DFT results

According to phonons at Γ and the response to a field (r²SCAN+rVV10), CdI2-type MgBr2 (P-3m1) has an εs (AMSET input) of 5.9 and an effective polar-optical-phonon (POP) energy of 38 meV. According to phonons at Γ and the response to a field (r²SCAN+rVV10), Li2Tl2GeTe4 (Ibam) (temperature: 600, bands: hse06, carriers: electrons, doping: 19) has an εs (AMSET input) of 19.2 and an effective polar-optical-phonon (POP) energy of 9 meV. At the phonons at Γ and the response to a field (r²SCAN+rVV10) level, Cu2ZnSiTeSe3 (Cm) shows an εs (AMSET input) of 11.2 and an effective polar-optical-phonon (POP) energy of 28 meV. At the phonons at Γ and the response to a field (r²SCAN) level, MgZnS2 (Pna21) (temperature: 900, bands: hse06, carriers: electrons, doping: 19) shows an εs (AMSET input) of 7.4 and an effective polar-optical-phonon (POP) energy of 47 meV.